Simulation summary

We ran MACE-MPA-0 (machine-learned potential) on orthorhombic ordered SrZr0.5Ti0.5O3 in Amm2 and found that its volume is 14 Å3/atom.